Calculated properties

(010) FeSbSe surface in No. 14, 6.0-Å-thick slab by HISS -> calculated band gap 0.70 eV